Calculations on In₂Pd₄Zr₃ (P3̄m1) (under 6 GPa) with MS1 yield a near-Fermi-level density of states (DOS, window half-width ≈ 0.2 eV) of 0.497 states/eV per atom. Calculations on C₂₄H₁₈N₆ (P1̄) (+1.2% equibiaxial strain in (010)) with HSE06+D3 yield a d_max from H to its first coordination shell of 1.093 Å. With r²SCAN, we obtain for Cr4SiN3 (P63/mmc) (remark: not the ground state) a formation enthalpy of -0.5 eV atom⁻¹. Calculations on C24H14N2O2Se2 (P21/c) with LDA yield a formation enthalpy of 0.0 eV atom⁻¹. With WC, we obtain for Ti4Si3Ge (P2/m) a near-Fermi-level density of states (DOS, window half-width ≈ 0.2 eV) of 0.537 states/eV per atom. Calculations on SnBaS₃ (Cmcm) with HSE06 yield a mean atomic volume of 25 Å3/atom. Calculations on Sn₂HfSe₆ (R3̄) (-1% equibiaxial strain in (0001)) with r²SCAN+D3(BJ) yield a strain energy of 2.177 meV atom⁻¹ and a mean in-plane normal stress in the tension-positive convention of -1.307 GPa. Calculations on Y3CuSe6 (P-1) (+1% uniaxial strain along [001]) with r²SCAN yield a near-Fermi-level density of states (DOS, window half-width ≈ 0.2 eV) of 0.183 states/eV per atom, a strain energy of 0.528 meV atom⁻¹ and an axial stress under uniaxial loading (tensile positive) of 0.572 GPa.